Calculated properties

r2SCAN predicts that Ca3AgO4 (Pm-3m, no. 221) has an E_f of -2.5 eV/atom.
r2SCAN predicts that Sr2PtZn3 (Cm) has a bulk modulus B of 43 GPa.
HSE06 gives Sr2SbCl (I41/amd, no. 141) a calculated smallest direct gap of 1.51 eV.
r2SCAN predicts that BiAsS3 (Pnma, no. 62) has a total magnetic moment per atom of 0.0 Bohr magnetons per atom.
r2SCAN gives spinel MgAl2S4 (species: H2O) a −ΔE_rxn for H2O uptake of 1.38 eV per molecule and a gravimetric H2O uptake in the first step of 26.2 %.
Boltzmann equation in r2SCAN, with Sb's mass set to 24.3 predicts that wurtzite-derived Mg2SbN3 (temperature: 300, mass of: Sb, mass: 24.3) has a directionally averaged κ_L at 300 K from the r2SCAN phonon BTE with one element's mass altered of 63.40 W m⁻¹ K⁻¹, a phonon thermal conductivity κ_ph in the highest-κ direction at 300 K, from the Boltzmann equation with r2SCAN and a modified mass for one element of 71.01 W m⁻¹ K⁻¹, a lattice thermal conductivity along the least conductive direction at 300 K (BTE, r2SCAN, one element's atomic mass modified) of 56.32 W m⁻¹ K⁻¹, a κ_L,max/κ_L,min at 300 K (r²SCAN, BTE, mass of one element modified) of 1.26, an isotopically pure average lattice thermal conductivity at 300 K (r2SCAN, BTE, one element's mass changed) of 67.62 W m⁻¹ K⁻¹ and a mean phonon Γ/ω at 300 K (r2SCAN BTE, atomic mass of one species altered) of 0.42 %.
r2SCAN gives Ba3AlAs3 (Cmce, no. 64) an electronic dielectric permittivity ε_el (r2SCAN meta-GGA) of 8.29.
r2SCAN, of the electrons alone, at long wavelengths gives chalcopyrite MgGeAs2 a refractive index anisotropy (Δn) of 0.138 and an index of refraction of 3.151.
r2SCAN gives Li2SrGeO4 (I-42m, no. 121) a V/N of 12 Å3/atom.
r2SCAN+rVV10 predicts that CuGa3As2Te2 (P-4m2, no. 115) has a LTC in the direction of easiest heat flow at 300 K from the phonon Boltzmann equation at the r2SCAN level of 15.68 W m⁻¹ K⁻¹.
r2SCAN gives Ca3Mo2O7 (Cmc21, no. 36) a highest longitudinal piezoelectric charge constant of 5.0 pC/N, a maximum longitudinal piezoelectric constant e_33 of 0.43 C m⁻², a maximum e31,f of 0.57 C m⁻², a hydrostatic piezoelectric coefficient d_h of 0.6 pC/N, a lowest eigenvalue of the piezoelectric strain tensor d_3jk (field along polar axis 3) of -3.8 pC/N and a max. piezoelectric shear coefficient d_shear of 6.5 pC/N.
r2SCANh gives NiAlTeO6 (Pc, no. 7) (remark: the magnetic order is undecided) a maximum magnetic moment on an individual atom of 0.92 μ_B, a μ_0M of 0.00 T and a min(E_non-FM) − E_FM of -1 meV per magnetic atom.
HSE06 predicts that Sr2GeO4 (I4/mmm, no. 139) (remark: without LO-TO splitting) has a highest Γ-point phonon frequency of 616 cm^-1.
r2SCAN gives Sr4GaSi3 (Pmm2, no. 25) a shear modulus of 33 GPa and an elastic modulus of 78 GPa.
r2SCAN+rVV10 predicts that Ba2Au3Si (Imm2, no. 44) has a total magnetic moment per atom of 0.0 Bohr magnetons per atom.
r2SCAN predicts that the (321) surface of Sc4Ni3Ga (Im-3m) (no spin) has a specific surface energy of 1.5 J/m^2.